Simulation summary

monoclinic BaBiO3 in #12, p-type transport; r2SCAN+SOC (remark: The undoped crystal's own electrons and holes change the coefficient by 10 μV/K or more up to 10¹⁸ per cm³ at 300 K, up to 10²⁰ at 600 K and up to 10²⁰ at 900 K, and the second set's often at heavier doping and lower temperature too. Those values, of which some even have their sign reversed, hang on the gap, and on giving electrons and holes the same relaxation time. r2SCAN usually makes a gap too narrow. HSE06 gives these bands a gap of 0.59 eV); absolute Seebeck coefficient S(T = 900 K) at doping level N = 1e+18 cm⁻³ -54 μV/K; absolute Seebeck coefficient S(T = 900 K) at doping level N = 1e+19 cm⁻³ -22 μV/K; absolute Seebeck coefficient S(T = 900 K) at doping level N = 1e+20 cm⁻³ 204 μV/K; absolute Seebeck coefficient S(T = 900 K) at doping level N = 1e+21 cm⁻³ 133 μV/K